Calculated properties

r2SCAN+rVV10 with HSE06 band edges gives the hexagonal La(0001)/SrIn2P2(0001) contact (remark: this method failed a lab check: a barrier's change between two metals on one substrate) a Schottky barrier to the conduction band of 0.638 eV and a Schottky barrier to the valence band of 0.364 eV.
r2SCAN+rVV10 with HSE06 band edges predicts that the Cu(111)/monoclinic HfO2(10-1) contact (remark: this method failed a lab check: a barrier's change between two metals on one substrate) has a Schottky barrier to the conduction band of 2.15 eV and a Schottky barrier to the valence band of 3.52 eV.